Computed values

Li₈GeO₆ (No. 185)
functional: DFT (r2SCAN)
electric field gradient V_zz at Ge: 4.17 ×10²¹ V/m²
asymmetry parameter of the electric field gradient at Ge: 0.00
abs(C_Q) for Ge: 19.8 MHz
Ge NQR frequency ν_NQR (highest line): 3.29 MHz

KTl₂TaS₄ (No. 31)
functional: r2SCAN+rVV10
electric field gradient V_zz at K: 0.92 ×10²¹ V/m²
asymmetry parameter of the electric field gradient at K: 0.54
abs(C_Q) for K: 1.35 MHz
K NQR frequency ν_NQR (highest line): 0.706 MHz
electric field gradient V_zz at Tl: -13.6 ×10²¹ V/m²
asymmetry parameter of the electric field gradient at Tl: 0.44

Ti₂Nb₂Co (No. 139)
functional: DFT (r2SCAN)
electric field gradient V_zz at Ti: 1.43 ×10²¹ V/m²
asymmetry parameter of the electric field gradient at Ti: 0.00
abs(C_Q) for Ti: 8.52 MHz
Ti NQR frequency ν_NQR (highest line): 1.83 MHz
electric field gradient V_zz at Nb: 1.74 ×10²¹ V/m²
asymmetry parameter of the electric field gradient at Nb: 0.00

ruarsite (RuAsS)
functional: DFT (r2SCAN)
electric field gradient V_zz at Ru: -8.61 ×10²¹ V/m²
asymmetry parameter of the electric field gradient at Ru: 0.10
abs(C_Q) for Ru: 95.8 MHz
Ru NQR frequency ν_NQR (highest line): 28.7 MHz
electric field gradient V_zz at As: 26.7 ×10²¹ V/m²
asymmetry parameter of the electric field gradient at As: 0.13

Y₂IrGa₃ (No. 194)
functional: DFT (r2SCAN)
electric field gradient V_zz at Y: 1.62 ×10²¹ V/m²
asymmetry parameter of the electric field gradient at Y: 0.00
electric field gradient V_zz at Ga: -7.46 ×10²¹ V/m²
asymmetry parameter of the electric field gradient at Ga: 0.25
abs(C_Q) for Ga: 30.9 MHz
Ga NQR frequency ν_NQR (highest line): 15.6 MHz

UFe2B6 (Immm)
functional: DFT (r2SCAN)
electric field gradient V_zz at Fe: -5.53 ×10²¹ V/m²
asymmetry parameter of the electric field gradient at Fe: 0.56

PbHg3Br8 (C2/m)
functional: r2SCAN+rVV10
electric field gradient V_zz at Pb: -13.0 ×10²¹ V/m²
asymmetry parameter of the electric field gradient at Pb: 0.15

ScFeAl (Imma)
functional: DFT (r2SCAN)
electric field gradient V_zz at Sc: 0.90 ×10²¹ V/m²
asymmetry parameter of the electric field gradient at Sc: 0.48
abs(C_Q) for Sc: 4.79 MHz
Sc NQR frequency ν_NQR (highest line): 1.00 MHz
electric field gradient V_zz at Fe: -3.68 ×10²¹ V/m²
asymmetry parameter of the electric field gradient at Fe: 0.08